First-principles data

* Li2Ba2SbBi (P-6m2): r2SCAN+D4 mean electron effective mass 0.36 m_e
* CsKO8Br2 (R-3m): LAK mean electron effective mass 0.68 m_e
* Mg5Se4Te (I-4m2): r2SCAN meta-GGA mean electron effective mass 0.22 m_e
* Mg2MnCl6 (C2/m), sheet, 1 layer: r2SCAN+rVV10 mean electron effective mass 1.57 m_e
* GaSe2 (P-1), nanosheet, 1 monolayer: HISS mean electron effective mass 0.30 m_e
* Ca3PBr3 (Pm-3m): r2SCAN meta-GGA mean electron effective mass 0.43 m_e
* ScGaAl2N4 (Pm): TM mean electron effective mass 0.28 m_e
* NbSe2Cl2 (P-1), nanosheet, 2L: r2SCAN+D3(BJ) mean electron effective mass 2.95 m_e
* Cs2SnCl2I2 (I4/mmm): TM mean electron effective mass 0.29 m_e
* CaMg2AsP (Cmmm): TPSS (remark: doubtful) mean electron effective mass 0.28 m_e
* Bi3SbS2Se2Te2 (Cm): r2SCAN+D3(BJ) (remark: doubtful: the gap is so narrow that the bands may be inverted) mean electron effective mass 0.18 m_e
* Ba2InGa3O8 (R-3m): PBEsol+D3 mean electron effective mass 0.27 m_e